Calculated properties

In2Ga2Al3As7 (R3m)
functional: DFT-r2SCAN
formation energy per atom: -0.49 eV/atom